Computed values

dimolybdenum nitride (001) on silica(001) (I-42d) / r²SCAN+rVV10 / shortest film–substrate distance: 1.78 angstrom
tungsten diselenide (0001)/CaGa4O7(20-1) heterojunction / r²SCAN+rVV10 with HSE06 band edges / VBO (WSe2 relative to CaGa4O7): 1.02 eV / CBO (WSe2 relative to CaGa4O7): -2.05 eV
niobium(110) on Bi12GeO20(110) / r²SCAN+rVV10 / shortest film–substrate distance: 1.95 angstrom / potential step due to the interface dipole: 0.927 eV
Fm-3m ThN(111) on Fm-3m Co2MnSn(111) / r²SCAN+rVV10 / work of separation (WoS): 4.07 J m-2 / shortest film–substrate distance: 2.24 angstrom / work function difference (ThN minus Co2MnSn): -0.418 eV
zirconium(10-11) contact on tetragonal germanium dioxide (110), fit 3 / r²SCAN+rVV10 with HSE06 band edges (remark: this method failed a lab check: a barrier's change between two metals on one substrate) / electron Schottky barrier: -0.190 eV / hole Schottky barrier: 3.94 eV
tin tungstate (010) on silicon(110) / r²SCAN+rVV10 / work of separation (WoS): 0.841 J m-2 / shortest film–substrate distance: 2.66 angstrom / potential step due to the interface dipole: -0.311 eV
Ir3Si(001) on α-W(111), fit 4 / r²SCAN+rVV10 / work of separation (WoS): 6.22 J m-2 / shortest film–substrate distance: 2.46 angstrom / work function difference (Ir3Si minus W): 0.995 eV
strontium hafnate/barium stannate heterojunction, (001) orientation, at the in-plane lattice constant of BaSnO3 / a dielectric-dependent hybrid with spin–orbit coupling / VBO (SrHfO3 relative to BaSnO3): 0.0251 eV / calculated band gap of SrHfO3: 6.39 eV / calculated band gap of BaSnO3: 3.04 eV
copper(100) contact on scandium niobate (110), fit 2 / r²SCAN+rVV10 with HSE06 band edges (remark: this method failed a lab check: a barrier's change between two metals on one substrate) / electron Schottky barrier: 1.14 eV / hole Schottky barrier: 4.00 eV
yttrium iodide (0001) on Cd2GeAs4(100) / r²SCAN+rVV10 / work of separation (WoS): 0.224 J m-2 / shortest film–substrate distance: 3.72 angstrom / potential step due to the interface dipole: -0.265 eV
In0.75Al0.125Ga0.125As/InxAl1−xAs (x = 0.875) heterojunction, (001) orientation, at the in-plane lattice constant of In0.625Al0.375As / HSE06 with spin–orbit coupling / CBO (In0.875Al0.125As relative to In0.75Al0.125Ga0.125As): -0.00690 eV / VBO (In0.75Al0.125Ga0.125As relative to In0.875Al0.125As): -0.0375 eV / calculated band gap of In0.75Al0.125Ga0.125As: 0.637 eV / calculated band gap of In0.875Al0.125As: 0.592 eV
gallium phosphide (110)/strontium metatantalate (001) heterojunction, fit 2 / r²SCAN+rVV10 with HSE06 band edges / VBO (GaP relative to SrTa2O6): 2.99 eV / CBO (GaP relative to SrTa2O6): 0.395 eV